r2SCAN meta-GGA gives orthorhombic SnCoSc in Pnma a chroma of 1, a CIE L* of 72.8, a colour coordinate a* of 1, a CIELAB yellow-blue coordinate b* of 1, a minimum plasma frequency over polarization directions of 1.14 eV and a ratio of the second-largest to the largest principal plasma energy of 0.86. r2SCAN meta-GGA predicts that Ho3Fe4Ge4 in Immm has a chroma of 4, a CIE L* of 75.7, a colour coordinate a* of 0.00, a CIELAB yellow-blue coordinate b* of 4, a minimum plasma frequency over polarization directions of 1.32 eV and a ratio of the second-largest to the largest principal plasma energy of 0.61. r2SCAN meta-GGA predicts that cubic AlMnRh$_{2}$ in Fm-3m has a chroma of 1, a CIE L* of 76, a colour coordinate a* of 0.00, a CIELAB yellow-blue coordinate b* of 1, a minimum plasma frequency over polarization directions of 3.74 eV and a ratio of the second-largest to the largest principal plasma energy of 1. r2SCAN meta-GGA gives tetragonal Sn$_{2}$Co$_{2}$Th in P4/nmm a chroma of 3, a CIE L* of 75.5, a colour coordinate a* of 0.00, a CIELAB yellow-blue coordinate b* of 3, a minimum plasma frequency over polarization directions of 1.68 eV and a ratio of the second-largest to the largest principal plasma energy of 0.84. r2SCAN meta-GGA gives cubic TlTi$_{3}$N in Pm-3m a chroma of 5, a CIE L* of 77, a colour coordinate a* of -4, a CIELAB yellow-blue coordinate b* of -2, a minimum plasma frequency over polarization directions of 0.88 eV and a ratio of the second-largest to the largest principal plasma energy of 1. r2SCAN meta-GGA gives Pt4Au5 in I4/mmm a chroma of 7, a CIE L* of 88, a colour coordinate a* of 1, a CIELAB yellow-blue coordinate b* of 7, a minimum plasma frequency over polarization directions of 5.44 eV and a ratio of the second-largest to the largest principal plasma energy of 1. r2SCAN meta-GGA gives cubic TiCr$_{3}$N$_{4}$ in Pm-3m a chroma of 2, a CIE L* of 67, a colour coordinate a* of -2, a CIELAB yellow-blue coordinate b* of 0.0, a minimum plasma frequency over polarization directions of 4.06 eV and a ratio of the second-largest to the largest principal plasma energy of 1.